With r²SCAN, we obtain for a Ge_Si center in sinoite (Si2N2O) (charge state -2) (remark: such values missed their lab check; metastable, as the same atoms form a lower defect) an initial-state O 1s BE shift vs. pristine bulk (one atom, 1.7 Å from defect center) of -2.33 eV, a mean initial-state N 1s binding energy shift of 2 atoms at 1.8 Å from the defect centre, relative to the pristine crystal of -2.12 eV, an initial-state N 1s BE shift vs. pristine bulk (one atom, 2.5 Å from defect center) of -3.93 eV, an initial-state Si 2p BE shift vs. pristine bulk (one atom, 2.8 Å from defect center) of -1.50 eV, an initial-state Si 2p BE shift vs. pristine bulk (one atom, 2.9 Å from defect center) of -1.44 eV and an initial-state Si 2p BE shift vs. pristine bulk (one atom, 3.0 Å from defect center) of -1.54 eV.
Calculations on [Cr(C6H4O2)(H2O)4]⁺(aq) + C6H4O2²⁻(aq) ⇌ [Cr(C6H4O2)2(H2O)2]⁻(aq) + 2 H2O (ligand, in any protonation state: catecholate) with PBE0-D3(BJ)/SMD//B3LYP-D4 with no outer waters (remark: the same calculation in ωB97M-V/SMD missed its lab check; the method's mean absolute error on like measurements is 10.0 log units) yield a log10 of the stability constant at 25 °C of 31.0.
With PBEsol, we obtain for Fe [No. 229] (fully relaxed (112)[11-1] shear deformation) (remark: this method missed its lab check; functionals differ widely for this metal; in PBEsol an instability sets in before the peak) an ideal shear strength (first maximum of the true stress) of 17.3 GPa and a τ_ideal/G of 0.193.
Calculations on Hf1 Se2 (10-10) [No. 164] (1T polytype, selenium-terminated on both sides, 16.2 Å slab relaxed in a 1×1 cell, cut across a 1.08 Å interplanar gap, Hf atom 1.41 Å below the outermost atom) with r²SCAN+rVV10 yield an atomic displacement along the outward surface normal from the bulk-truncated position of -0.09 Å, a displacement parallel to the surface from the ideal bulk site of 0.28 Å, a Bader effective charge Q of 1.99 e and a minimum Hf-Se distance of 2.551 Å.
Calculations on an O atom (bonded to 4 In; 3.99 Å from the defect) at interstitial H (charge -1; as a hydroxyl; nearest metals Zn at 2.5 Å, Zn at 2.5 Å, In at 2.6 Å, In at 2.9 Å and In at 3.1 Å) in amorphous indium zinc oxide with an atomic In:Zn ratio of 1:1 with r²SCAN (remark: such values missed their lab check; a learned potential made the glass; it may ionize in a larger cell; metals trap two of the electrons, and in HSE06 such forms are almost never as stable as charge +1; includes a lasting rearrangement of the glass; the sign means little, as η is near 1) yield a ¹⁷O quadrupolar coupling constant C_Q of -3.19 MHz and a η (EFG) of 0.90.
Calculations on the reaction Ir(EtCp)(chd)* → Ir(chd)* + (EtCp)* on Ir(211) precovered with 1.6 (EtCp) per nm² (1.82 nm² cell, chd: 1,3-cyclohexadiene) with harmonic transition-state theory on optB88-vdW//rev-vdW-DF2 (remark: the same calculation in rev-vdW-DF2 missed its lab check on clean surfaces' barriers; an adsorbate's ring lies on the surface, and has nearly left its metal; the barrier may be far too high, as the path may not begin at the reactant's lowest pose; may be too fast, as any rise to the separated fragments isn't counted) yield a log10 of the forward rate coefficient in s⁻¹ at 200 °C of 3.6, a log10 of the forward rate coefficient in s⁻¹ at 300 °C of 5.4 and a log10 of the forward rate coefficient in s⁻¹ at 400 °C of 6.6.
With r²SCAN, we obtain for the recoil ejection of SiBr from the surface of slab of Si(100)-(2×1) with each dimer atom capped by one H and 3.4 caps per nm² subsequently exchanged for Br (whole SiBr group kicked along the outward surface normal, 3 Si–Si bonds to the surface, group's Si atom 2.07 Å below the topmost atom, 1.18 nm² cell, 0 K) (remark: this method missed its lab check on differences between elements' cohesive energies) an energy required to fully detach neutral SiBr without re-optimisation of either fragment of 6.40 eV.
Calculations on the reaction Si3H8* + F* → SiH3SiH2SiH2* + HF* on Si-terminated C54-TiSi2(111) precovered with 13.2 F per nm² (simulation cell of 1.36 nm² in the surface plane) with harmonic transition-state theory on RPBE//rev-vdW-DF2 (remark: the surface itself rearranges; the layer rearranges into a lower form than its reference; it may split as it lands; the layer has a lower arrangement that the search missed; the barrier may be too high, as the path starts above the reactants' lowest state; the search may have missed a lower arrangement of the layer; may include a further rebuilding of the surface; the layer is metastable; may be too fast, as any rise to the separated fragments isn't counted) yield a log10 of the forward rate constant in s⁻¹ at 200 °C, per site at unit coverages of -16.5, a log10 of the forward rate constant in s⁻¹ at 300 °C, per site at unit coverages of -11.6 and a log10 of the forward rate constant in s⁻¹ at 400 °C, per site at unit coverages of -8.1.